With r2SCAN+rVV10, we obtain for ordered Hg₀.₅Cd₀.₅Se (R3m, #160) an imaginary part of the interband dielectric function at 0.5 eV of 2.7, an imaginary part of the interband dielectric function at 0.75 eV of 2.7, an imaginary part of the interband dielectric function at 1 eV of 2.7, an imaginary part of the interband dielectric function at 1.25 eV of 2.8, an imaginary part of the interband dielectric function at 1.5 eV of 2.9 and an imaginary part of the interband dielectric function at 2 eV of 3.5. With r²SCAN, we obtain for Hf₂PdCu₃ (P4mm, #99) an imaginary part of the interband dielectric function at 3 eV of 14 and an imaginary part of the interband dielectric function at 5 eV of 12. Calculations on CaNiRh2B (P4/mmm) with r²SCAN yield an imaginary part of the interband dielectric function at 0.5 eV of 19, an imaginary part of the interband dielectric function at 0.75 eV of 16, an imaginary part of the interband dielectric function at 1 eV of 21, an imaginary part of the interband dielectric function at 1.25 eV of 26, an imaginary part of the interband dielectric function at 1.5 eV of 31 and an imaginary part of the interband dielectric function at 2 eV of 27. With r²SCAN, we obtain for ZrTaB₃ (Cmcm, #63) an imaginary part of the interband dielectric function at 3 eV of 15 and an imaginary part of the interband dielectric function at 5 eV of 10. With r2SCAN+rVV10, we obtain for La₄Ir₂Br (R3̄m, #166) an imaginary part of the interband dielectric function at 3 eV of 9.0 and an imaginary part of the interband dielectric function at 5 eV of 7.7. Calculations on YScZn₂ (P4/mmm, #123) with r²SCAN yield an imaginary part of the interband dielectric function at 0.5 eV of 14, an imaginary part of the interband dielectric function at 0.75 eV of 9.2, an imaginary part of the interband dielectric function at 1 eV of 12, an imaginary part of the interband dielectric function at 1.25 eV of 20, an imaginary part of the interband dielectric function at 1.5 eV of 20 and an imaginary part of the interband dielectric function at 2 eV of 18. With r²SCAN, we obtain for BaRhIn₆ (P4/mmm, #123) an imaginary part of the interband dielectric function at 0.5 eV of 60, an imaginary part of the interband dielectric function at 0.75 eV of 46, an imaginary part of the interband dielectric function at 1 eV of 28, an imaginary part of the interband dielectric function at 1.25 eV of 24, an imaginary part of the interband dielectric function at 1.5 eV of 20 and an imaginary part of the interband dielectric function at 2 eV of 20. With r²SCAN, we obtain for ZrTiAl (P63/mmc) an imaginary part of the interband dielectric function at 0.5 eV of 22, an imaginary part of the interband dielectric function at 0.75 eV of 23, an imaginary part of the interband dielectric function at 1 eV of 32, an imaginary part of the interband dielectric function at 1.25 eV of 27, an imaginary part of the interband dielectric function at 1.5 eV of 27 and an imaginary part of the interband dielectric function at 2 eV of 20.